First-principles data

Crystal	Symmetry	Method	Remark	Result
Sr₃NdF₉	P4mm, no. 99	DFT-HSE06	4f levels left out	calculated smallest direct gap 7.48 eV; calculated energy gap including spin-orbit interaction 7.41 eV
CuMgInTe₃	Cm, no. 8	DFT-HSE06	-	calculated smallest direct gap 1.42 eV
CuBe₄N₃	R3̄m, no. 166	DFT-HSE06	-	calculated smallest direct gap 2.24 eV
LiLuTi₂O₆	R3, no. 146	DFT-HSE06	-	calculated smallest direct gap 5.40 eV
Cs₄SnO₄	P2₁/c, no. 14	DFT-HSE06	-	calculated smallest direct gap 3.95 eV; calculated energy gap including spin-orbit interaction 3.94 eV
WMoO₄	P1̄, no. 2	DFT-HSE06	-	calculated smallest direct gap 1.24 eV; ρ_calc 8.51 g/cm3
Be₂AsP	P2₁2₁2₁, no. 19	DFT-r2SCAN	-	calculated smallest direct gap 1.82 eV
TlAgBi₂SnS₅	R3m, no. 160	DFT-HSE06	-	calculated smallest direct gap 0.92 eV